DFT results

tetragonal V₂ZrHf₅N₈ in P4mm was studied in PBEsol+DMFT, where its largest lasting moment of a d shell in the paramagnet equals 1.699 μB and its largest instantaneous moment of a d shell equals 2.267 μB.